{"compound": "normal Si-Si linkage near the interface of Si-lattice-matched strained Si₀.₅Ge₀.₅(001) with SiO₂", "system": "1.6 Å into the Si0.5Ge0.5 from interface 1, total charge 0, reaction: Si-Si + HCl → Si-Cl + H-Si", "method": "hybrid DFT (HSE06)", "remark": "one path at one site in one model; not checked against measurements", "ΔEIS vs. neutral site + HCl(g) [eV]": 0.75, "ΔEFS vs. neutral site + HCl(g) [eV]": 1.28}
{"compound": "O vacancy near the SiO₂/Si(001) interface (model 2)", "system": "1.4 Å into the Si from interface 1, total charge 0, reaction: Si-Si + HCl → Si-Cl + H-Si", "method": "r2SCAN+rVV10", "remark": "one path at one site in one model; may include a change elsewhere in the stack; not checked against measurements", "ΔEIS vs. neutral site + HCl(g) [eV]": -0.34, "transition-state energy relative to the isolated neutral site and gas-phase HCl [eV]": 0.96, "ΔEFS vs. neutral site + HCl(g) [eV]": -0.37}